Computed values

HSE06 predicts that a (100)-oriented surface of Sr2PtZn (space group P2_1/m) (17.3 Å thick layer) has a workfunction of 2.93 eV.